crystal, symmetry, case, theory, remark, "change in formation energy at a hydrostatic volume change of +1.5% (charge +1, Fermi level at the valence band top) [meV]", "change in formation energy at -2% biaxial strain in the (001) plane in the most favourable orientation (charge +1, Fermi level at the valence band top) [meV]", "change in formation energy at +2% biaxial strain in the (001) plane in the most favourable orientation (charge +1, Fermi level at the valence band top) [meV]", "change in formation energy at -1% strain under uniaxial stress along [110] in the most favourable orientation (charge +1, Fermi level at the valence band top) [meV]", "change in formation energy at +1% strain under uniaxial stress along [110] in the most favourable orientation (charge +1, Fermi level at the valence band top) [meV]"
red copper oxide, Pn3̄m, "Na_Cu–Hᵢ center, lowest-energy configuration for each charge state", HSE06, not checked against measurements, -125, 57, -19, 20, -22